Calculated properties

## OH-covered a-HfO<sub>2</sub> with 6.7 OH sites per nm², reaction O-H* + TiCl4 → O-TiCl3* + HCl (first ligand exchange), 1.19 nm² cell
r2SCAN+rVV10 results
remark: one patch of a glass that a learned potential made
length of the new Ti-O bond in the product: 1.70 Å